DFT results

We ran DFT-PBEsol on Au8Co(100) (I4/mmm) (8.7 Å thick film) (remark: not the ground state) and found that its theoretical band gap is 0.00 eV.
We ran optB88-vdW on a (10-10) film of Al3Ni2CoZr3 (thickness: approx. 12 Å, indexing: ordered cell, substitution: Pd for outermost Ni) and found that its work function is 3.45 eV.
When Bi5Se8 (F-43m) is calculated with HISS, the density of states within about 0.4 eV of the Fermi level is 0.219 states/eV per atom.
We ran DFT (r2SCAN) on substitutional C on the N site (C_{N}) in TaTi3N (Pm-3m) (1-in-8 replacement) and found that its lattice constant a is 4.169 Å, its mean distance from the doped site to its 6 nearest neighbours is 2.103 Å and its change in volume per atom is 0.430 %.
We ran SevenNet-l3i5 (machine-learned potential) on substitutional Ni on the Si site (Ni_{Si}) (site 2 of 3) in WGeSi (Fmm2) (1-in-12 replacement) and found that its substitution energy is 0.86 eV.
We ran DFT-PBEsol on the neutral Pd self-interstitial (Pd_{i}) in PdRb2Se2 (Immm) (35-atom supercell, elemental reference states) and found that its formation energy is 1.41 eV.
When Al2In2NP3 (P3m1) is calculated with r²SCAN+D4, the theoretical band gap is 0.00 eV.
We ran r²SCAN+D3(BJ) on substitutional Fe on the Ge site (Fe_{Ge}) in germanium disulphide (GeS2) (P42/nmc) (1-in-8 replacement) (remark: doubtful: the moment doesn't fit the electron count, so bands are partly filled on this k-mesh) and found that its theoretical widest gap near the Fermi level is 0.226 eV and its theoretical gap between filled and empty levels is 0.000 eV. Experimentally, undoped GeS2 (amorphous) has an optical gap of 3.2 eV (298 K, approximate).
We ran WC on TlNaO2(101) (I41/amd) (12.8 Å thick film) and found that its ionization energy is 4.56 eV.
We ran hybrid DFT (HSE06) on the (110) surface of NH4At (P-43m) (9.2 Å film) and found that its theoretical smallest direct gap is 3.159 eV.
When silver aluminum ditelluride (AgAlTe2) (P21/c) is calculated with r²SCAN-L (remark: doubtful: it includes the strain energy of another functional's geometry), the formation energy is -0.38 eV per atom.
When Ir3FeRu(100) (C2/m) (9.7 Å thick film) is calculated with TM (remark: doubtful: it includes the strain energy of another functional's geometry), the surface energy is 3.40 J/m².
When substitutional O on the N site (O_{N}) (next to 4 Nb, 1 Ti and 1 Zr) in NbTiZr2N4 (P4mm) (1-in-16 replacement) is calculated with hybrid DFT (HSE06), the density of states within about 0.4 eV of the Fermi level is 0.305 states/eV per atom.
When the (110) surface of NbCo4Al5 (P4/mmm) (4.0 Å film) is calculated with DFT-PBEsol (remark: doubtful), the density of states within about 0.2 eV of the Fermi level is 1.218 states/eV per atom.
When AlIn4PSb4 (Imm2) is calculated with PET-OMAD-S (machine-learned potential), the formation energy is -0.10 eV per atom.
We ran HISS on substitutional Al on the As site (Al_{As}) (site 1 of 3) in Cu3AuSr2As4 (P-4m2) (1-in-16 replacement) and found that its density of states within about 0.4 eV of the Fermi level is 0.256 states/eV per atom.
When Mg3Zn8Sn (P3m1) is calculated with vdW-DF3-opt1, the density of states within about 0.4 eV of the Fermi level is 0.298 states/eV per atom.
We ran hybrid DFT (HSE06) on the (101) surface of Y5RuIr4 (P4/mmm) (13.3 Å film) and found that its work function is 3.28 eV.
We ran WC on a (001) film of Sc6Ag5Sn (about 7 Å thick ({110} on the underlying cubic axes), with Cd for the outermost Ag) and found that its density of states within about 0.2 eV of the Fermi level is 1.219 states/eV per atom.
We ran DFT-PBEsol on substitutional Al on the Ge site (Al_{Ge}) in PdHf2Ge2 (P4/mbm) (1-in-12 replacement) and found that its density of states within about 0.4 eV of the Fermi level is 0.408 states/eV per atom.
When PdCo(10-11) (R-3m) (9.1 Å thick film) is calculated with DFT (LDA), the theoretical band gap is 0.00 eV. As measured, bulk Pd0.5Co0.5 (alloy) has a band gap of 0 eV (metallic, no gap).
When Si substituting for Hg in stannite Cu2HgGeS4 (I-42m) (1 in 4) is calculated with DFT (LDA) (remark: doubtful: the moment doesn't fit the electron count, so bands are partly filled on this k-mesh), the net spin moment of the cell is 0.641 μB and the largest spin moment on one atom is 0.086 μB.
We ran MVS on BiInCsH (P3m1) and found that its hole mass (harmonic mean over directions) is 0.159 m_e.
When neutral N in an interstitial position (N_{i}) in Ni5Pt5Co2 (C2/m) (36 atoms per supercell) is calculated with DFT (r2SCAN), the largest shift of a host atom is 0.164 Å.